First-principles data

crystal & system & theory & remark & result \\
\hline
clean W(110) & reaction HfCp(NMe2)3 → Hf(C5H5)(NMe2)2* + NMe2* (HfCp(NMe2)3 = (cyclopentadienyl)tris(dimethylamido)hafnium) at a full inhibitor layer of butanal (bound by butanal → C4H7O* + ½ H2; 4.0 per nm²), 1.48 nm² supercell & r2SCAN+rVV10 & not checked against measurements; from a constrained structure, not a true saddle; the inhibitors move aside, over an unknown barrier & saddle-point energy relative to the isolated reactants 3.06 eV; activation barrier from the adsorbed state 3.76 eV; shift of the transition-state energy by the inhibitor, inhibited less uninhibited surface, each at its best site 6.03 eV \\
amorphous HfO$_{2}$ film surface with an areal OH density of 6.7/nm² & reaction O-H* + Hf(NMe2)4 → O-Hf(NMe2)3* + HNMe2 (Hf(NMe2)4 = tetrakis(dimethylamido)hafnium) at a full inhibitor layer of 1,2,4-triazole (bound by triazole + OH* → C2H2N3* + H2O; 4.2 per nm²), less one molecule per cell,, 1.19 nm² supercell & ωB97M-V//r2SCAN+rVV10 & not checked against measurements; one patch of a glass that a learned potential made; the top may be a constrained point on the way into the layer & saddle-point energy relative to the isolated reactants -0.88 eV; shift of the transition-state energy by the inhibitor, inhibited less uninhibited surface, each at its best site 1.25 eV \\
hydroxylated m-ZrO$_{2}$($\bar{1}$11) with 4.5 bridging OH/nm² & reaction O-H* + Ru(EtCp)2 → O-Ru(EtCp)* + EtCpH (Ru(EtCp)2 = bis(ethylcyclopentadienyl)ruthenium) at a full inhibitor layer of aniline (bound by aniline + OH* → C6H6N* + H2O; 2.3 per nm²), 1.33 nm² supercell & HSE06-D3(BJ)//r2SCAN+rVV10 & not checked against measurements; from a constrained structure, not a true saddle & saddle-point energy relative to the isolated reactants 1.07 eV; activation barrier from the adsorbed state 2.18 eV; shift of the transition-state energy by the inhibitor, inhibited less uninhibited surface, each at its best site 0.28 eV \\
amorphous Al2O3 with 7.2 OH per nm² & reaction O-H* + PCl3 → O-PCl2* + HCl, 1.11 nm² cell & ωB97M-V//r2SCAN+rVV10 & r2SCAN+rVV10 missed its lab check on barriers; a lower path may exist; one patch of a glass that a learned potential made; other bonds change too; the slab has a lower form & saddle-point energy relative to the isolated reactants 0.12 eV \\